Computed values

Y6Cu2Ag (Immm)
functional: r²SCAN+rVV10
incompressibility: 57 GPa

MgHf15Ge16 (Cm, No. 8)
functional: DFT-r2SCAN
G-modulus: 64 GPa
E: 164 GPa

ordered Ga0.5Al0.5Sb (R3m, No. 160)
functional: DFT-HSE06
calculated E_g: 0.99 eV

Hg3BeS4 (I-42m), Na on Hg's site
functional: r²SCAN+rVV10, against HSE06's band edges
distance of the deepest charge transition level from the closer band edge: 0.20 eV
donor CTL below the CB minimum: 1.21 eV
E_A − E_V: 0.20 eV

In2Ga4O9 (P-3c1, No. 165)
functional: DFT-r2SCAN
V/N: 10.6 Å³ per atom

Ni2HfSb (P63/mmc)
functional: DFT-PBEsol
total magnetic moment per atom: 0.00 Bohr magnetons per atom

Ca3EuO4 (P4/mmm)
functional: r²SCAN+rVV10
V/N: 14.3 Å³ per atom

LaTa2Ir2 (I4/mmm, No. 139)
functional: DFT-r2SCAN
V/N: 21.2 Å³ per atom

Ca4S3 (R-3m, No. 166)
functional: optB86b-vdW
V/N: 25.4 Å³ per atom

GaZr3N2(10-10) slab (P6_3/mmc, No. 194)
functional: DFT-r2SCAN
electron work function: 3.24 eV

Nd2InTe (Cmcm, No. 63)
functional: r²SCAN+rVV10
V/N: 31.0 Å³ per atom

Ba3AlO5 (I4/mcm, No. 140)
functional: DFT-r2SCAN
mass per unit volume: 5.65 g/cc
E_hull (compound itself excluded from the hull): 55 meV/atom
atomization energy per atom: 5.50 eV atom⁻¹
total density of states (TDOS) at E_F: 0.51 per eV per atom